- transition state of the gas-phase ligand exchange IrCp(CO)2 + AlCl3 → IrCl(CO)2 + AlCpCl2, singlet path, step 2 of 2: ωB97X-D3(BJ) magnitude of the imaginary vibrational frequency 79 cm-1, r_Ir–Cl (extra reactant–reactant bond) 2.56 Å, Ir–Cl Mayer BO (additional inter-reactant bond) 0.31, Hirshfeld fragment charge (first reactant) 0.03 e
- amorphous In-Ga-Zn oxide (In:Ga:Zn = 4:2:3), Ga atom (bonded to 4 O and 1 H; to 4 O without the defect; 1.76 Å from the defect) at an O vacancy holding one H (charge -1; as H on metal; the missing O was bonded to 1 In, 1 Ga and 2 Zn; nearest metals Zn at 1.6 Å, In at 2.0 Å, In at 2.2 Å, Zn at 2.3 Å and Ga at 3.0 Å): DFT (r2SCAN) (remark: such values missed their lab check; a learned potential made the glass; it may ionize in a larger cell; metals trap two of the electrons, and in HSE06 such forms are almost never as stable as charge +1) gallium-71 quadrupolar coupling C_Q 9.7 MHz, electric field gradient asymmetry parameter 0.44
- the reaction SiH2F2* → SiH2F* + F* on Si-terminated IrSi(011) (axes b < a < c): r²SCAN+rVV10//rev-vdW-DF2 (remark: not checked against measurements) reaction energy with each species adsorbed separately -1.86 eV
- Ni(PF3)4⁻(g) → Ni(PF3)3⁻(g) + PF3(g): ωB97M-V//ωB97X-D3(BJ) (remark: not checked against measurements) 0 K dissociation energy 0.40 eV
- an O vacancy near the interface of amorphous Al2O3 on amorphous InGaZnO4, 3.9 Å into the amorphous InGaZnO4 from interface 2, at a site bonded to 3 Ga + 1 Zn: hybrid DFT (HSE06) (remark: one site in one model; not converged with the cell's size; an unsure charge correction; a lower structure may be missing; this method missed its lab check) spacing of the (q/q−1) and (q+1/q) charge transition levels, U_eff = ε(q/q−1) − ε(q+1/q), at q = +1 -1.15 eV
- monoclinic HfO2 in P21/c, interstitial Hf, net spin 1 μB at charge +1 and 0 μB at charge 0, in a metastable form at charge 0: hybrid DFT (HSE06) generalized coordinate change ΔQ, charge states +1/0 2.39 amu^½ Å, largest single-atom relaxation between charge states +1 and 0 0.13 Å
- MoOCl4 adsorbed on the clean Cu2O(111) surface, coverage 0.81 per nm², reacted: split into MoOCl3 (on Cu and O) and Cl (on Cu), 1 Mo-Cl bond opened: r²SCAN+rVV10 (remark: not checked against measurements; the surface is metastable, as it has a lower form; other products may be lower) adsorption energy of the reacted state relative to the gas-phase molecule (negative if exothermic) -4.54 eV
- gas-phase dissociative electron attachment e⁻ + MoO2(NEtMe) → MoO2⁻ + NEtMe: ωB97M-V//ωB97X-D3(BJ) (remark: not checked against measurements) thermodynamic energy threshold E_thr at 0 K 1.74 eV
- elemental silicon in #227, in shear on (001) along [100], other stresses relaxed: RPBE (remark: past the first instability in r2SCAN) shear force per unit deformed area at 24.5% shear strain 12.9 GPa, shear force per unit deformed area at 26.2% shear strain 12.8 GPa, shear force per unit deformed area at 28% shear strain 12.2 GPa
- the gas-phase ion-pair formation e⁻ + BCl(OiPr) → BCl⁻ + OiPr⁺ (rearranged) + e⁻: ωB97M-V//ωB97X-D3(BJ) (remark: not checked against measurements) thermodynamic energy threshold E_thr at 0 K 9.79 eV
- sodium and gallium co-doped ZnO, hexagonal BN-like polymorph with planarity enforced, 25% and 25% of cation sites respectively, stress-free, one quasi-random Zn24Na12Ga12O48 cell: r²SCAN+rVV10 effective number of nearest neighbors of O 4.0, mean interatomic distance from O to its bonded neighbors 2.009 Å
- pristine W(110), ordered monolayer of the phosphonic acid C10H6F17O3P (R-PO(OH)2 → RPO3H* + ½ H2, R = 1H,1H,2H,2H-perfluorodecyl), 2.83 molecules per nm², 1 per cell: rev-vdW-DF2 (remark: this kind of calculation missed its lab check) molecular layer thickness, taken as the vertical distance from the uncoated surface's top atom to the layer's top atom, H not counted 13.2 Å
- aqueous-phase reaction in which the HO2⁻ anion oxidizes the Si-H bond of a SiH(SiH3)2-H cluster used to model silicon, no further explicit waters, etchant at 1 mol/L: r²SCAN-D4/SMD//B3LYP-D4 (remark: this method missed its lab check; with so few waters the separated reactants lie too high, so the etchant seems too reactive) ΔG_RC relative to isolated reactants (T = 25 °C) 22.5 kJ mol⁻¹, G_rel of the product complex (25 °C, reference: infinitely separated reactants) -431.2 kJ mol⁻¹
- IrAl in Pm-3m, free-standing 1.82 nm thick (111) film, 21 atomic layers, both faces Al-terminated, 300 K, current along [1-21]: PBEsol + non-self-consistent spin-orbit coupling on rescaled r²SCAN geometries (remark: not checked against measurements) conductance per unit width in the ballistic limit (Fermi energy shifted by -0.2 eV) 10.3 G₀/nm, conductance per unit width in the ballistic limit (Fermi energy shifted by -0.1 eV) 9.41 G₀/nm, conductance per unit width in the ballistic limit (Fermi energy shifted by +0.1 eV) 7.80 G₀/nm, conductance per unit width in the ballistic limit (Fermi energy shifted by +0.2 eV) 6.61 G₀/nm
- antipolar orthorhombic (Pbca) ZrO2 with Sc on 6.25% of the cation sites, compensating vacancies on 1.56% of the O sites and uncompensated vacancies on 1.56% of the O sites, stress-free, one quasi-random Zr30Sc2O62 cell: HSE06 on r²SCAN+rVV10 geometries (remark: not checked against measurements) calculated energy band gap (counting any defect levels) 2.1 eV
- O at the Σ11 (113)[1-10] symmetric tilt grain boundary in bcc Mo, one solute atom per 0.99 nm²: DFT (r2SCAN) (remark: not checked against measurements) ΔE_seg,FS of an interstitial solute from bulk Mo, no solute repositioning after cleavage (negative if bound) -3.95 eV